{"compound": "monoclinic LaYSc2Au4Si4", "space_group": "C2/m", "method": "PET-OMAD-S (machine-learned potential)", "formation energy from the elements [eV per atom]": -0.8}